crystal & system & method & ΔE relative to Pm$\bar{3}$m [meV atom⁻¹] \\
\hline
cubic KTaO$_3$ & started as P4mm & RPA@r²SCAN & -0.29 \\